{"formula": "α-Al2O3", "sg": "R-3c", "case": "F on O's site next to Mg on Al's site, charge -1, spin 1/2, about C1 symmetry, nucleus: O with 4 Al at 1.85 to 1.98 Å, 1.87 Å from the atom with the most spin", "xc": "r2SCAN on HSE06 geometries", "remark": "this charge is never the stable one", "quadrupole coupling eQVzz/h of ¹⁷O [MHz]": 2.12, "net spin on the atom (in its Voronoi cell) [electrons]": 0.060}
{"formula": "monoclinic zirconium dioxide", "sg": "P21/c", "case": "Ga_{Zr}-V_{O} associate, charge -2, spin 1/2, on the O site with 3 Zr at a mean 2.09 Å, about C1 symmetry, nucleus: O with 4 Zr at 2.15 to 2.27 Å, 3.98 Å from the atom with the most spin", "xc": "r2SCAN on HSE06 geometries", "quadrupole coupling eQVzz/h of ¹⁷O [MHz]": -0.56, "net spin on the atom (in its Voronoi cell) [electrons]": 0.032}